{"compound": "freestanding (101)-oriented HfO2 thin film 8 cation layers thick, cut from the ferroelectric orthorhombic Pca2_1 phase", "system": "polar axis [001], H2O-covered surfaces (5 H2O/36 Å² each)", "method": "r2SCAN+rVV10", "remark": "not checked against measurements; it may have no barrier to the lower form; some molecules are loosely bound and turn easily; sensitive to the arrangement of H; only metastable", "vacuum level difference between the polar faces (positive minus negative) [eV]": -3.03, "ionisation energy change ΔIE from the bare film (bulk band-edge reference, two-face average) [eV]": 0.62}
{"compound": "freestanding (111)-oriented Hf0.5Zr0.5O2 thin film 5 cation layers thick, cut from the ferroelectric orthorhombic Pca2_1 phase", "system": "[001] polar axis, Hf and Zr on alternating atomic planes, adsorption of 1 H2O per face plus transfer of 1 H⁺ from the positive to the negative face in each 45 Å² cell", "method": "LDA on r2SCAN+rVV10 geometries", "remark": "not checked against measurements; sensitive to the arrangement of H", "vacuum level difference between the polar faces (positive minus negative) [eV]": 0.68}